At the r2SCAN+rVV10 level, KLiCu2Cl4 (I222) shows an effective hole mass parallel to b of 0.94 mₑ, a hole eff. mass (c direction) of 1.4 mₑ and an a-axis hole effective mass of 1.5 mₑ.
According to r2SCAN+rVV10, Cs2ReO3Cl3 (Pnma) has a Cs 5p orbital occupancy per atom of 6.0, an occupied Cs 5p band center relative to the valence band maximum of -6.02 eV, a Re 5d orbital occupancy per atom of 4.0, an occupied Re 5d band center relative to the valence band maximum of -4.85 eV, an O 2p orbital occupancy per atom of 4.6 and an occupied O 2p band center relative to the valence band maximum of -3.06 eV.
At the r²SCAN level, Ti2AgAl3 (R-3m, rhombohedral) shows a resistivity–mean free path product along the worst axis of 22.2 ×10⁻¹⁶ Ω m² and a transport spin polarisation of -48 %.
At the r²SCAN level, HfZr2Ir3 (Immm) shows a stiffness coefficient c44 of 95.3 GPa, a stiffness coefficient c55 of 55.0 GPa and a stiffness coefficient c66 of 109 GPa.